{"formula": "bixbyite In2O3", "case": "substitutional Be impurity at the In site (BeIn), charge state -1, C1 symmetry", "xc": "PBEsol at r2SCAN's lattice", "interatomic distance d_Be–O from the defect Be, averaged over 3 adjacent O atoms [Å]": 1.633}
{"formula": "monoclinic Ga2O3", "case": "substitutional Be impurity at the Ga site (BeGa), defect charge -1, Ga site with coordination number 4, local symmetry Cs", "xc": "HSE06 at r2SCAN's lattice", "interatomic distance d_Be–O from the defect Be, averaged over 3 adjacent O atoms [Å]": 1.659}